[rev-vdW-DF2] the reaction N(CH3)2* + HCOOH* → HN(CH3)2* + HCOO* on Mo(321): O-H distance in the transition state (breaking bond) = 1.18 Å, N-H distance in the transition state (forming bond) = 1.45 Å, magnitude of the transition state's imaginary frequency (rigid slab) = 979 cm-1, net Bader charge on the adsorbate in the transition state = -1.55 e, zero-point correction to the forward barrier = -0.15 eV